DFT results

SCAN+rVV10 predicts that MgCdZnTe3 in P63mc has an electron effective mass m* of 0.12 m_e. r2SCAN predicts that Tl2CdPbS4 in I-42m, No. 121 has a bulk elastic modulus of 30 GPa.